First-principles data

crystal	symmetry	case	method	remark	surface energy [J/m²]
(010) Mo1 Ti1 surface	No. 59	11.0 Å slab	PET-OMAD-S (machine-learned potential)	-	2.71
(11$\bar{2}$0) Au1 Bi1 In2 Sn1 surface	No. 156	4.5 Å slab	DFT-HSE06	doubtful: it includes the strain energy of another functional's geometry	0.35
(001) La4 O1 Zn2 surface	No. 139	21.8 Å slab	DFT-HSE06	doubtful: it includes the strain energy of another functional's geometry	0.72
(100) Ge1 S1 Se1 Sn1 surface	No. 59	6.0 Å slab	DFT (LDA)	doubtful: it includes the strain energy of another functional's geometry	0.77
(110) Ge2 Sn1 Te6 surface	No. 15	8.7 Å slab	DFT-PBEsol	-	0.22
(100) Hg1 Na2 Se4 Sn1 surface	No. 82	10.1 Å slab	DFT-HSE06	-	0.20
(110) Ag1 C2 K1 surface	No. 123	6.0 Å slab	PET-OMat-S (machine-learned potential)	-	0.10
(001) Mo1 Ni5 Pt6 surface	No. 71	11.4 Å slab	DFT-PBEsol	-	2.35
LaNbO4	I41/a	(101) surface, 9.7 Å film	DFT-r2SCAN	-	1.03
(010) Cu2 Ge1 S3 surface	No. 44	5.5 Å slab	PET-OMat-S (machine-learned potential)	-	0.30
(110) Hf5 Ru4 V1 surface	No. 123	4.5 Å slab	DFT-r2SCAN	not the ground state; doubtful	2.19
(110) As1 Co1 Sc2 surface	No. 38	7.8 Å slab	r2SCAN+rVV10	doubtful: it includes the strain energy of another functional's geometry	1.43